Simulation summary

With HSE06, we obtain for rhombohedral K2Sn2O3 an enthalpy of formation of -1.42 eV/atom.

With the study of adsorption in HSE06 (starting from r2SCAN's structures), we obtain for a monoclinic Mg3Ni3MnO8(10-1) slab [C2/m] (slab: large) a ΔE_ads(OH) at the HSE06 level of -0.44 eV.

With r2SCAN, we obtain for a dilute Sb solute in FeCo3 [Pm-3m] a dilute heat of solution of Sb of 0.87 eV, an E_sol(Sb) at the solubility limit of 1.06 eV and a volume change per Sb solute atom of 7.6 Å^3.

Calculations on interstitial As in ZnHfN2 [P3m1] with r2SCAN, against HSE06's band edges yield a donor transition level below the conduction band minimum of 1.34 eV, an acceptor level position above Ev of 2.01 eV and a depth of the deepest CTL from the closest band edge of 1.63 eV.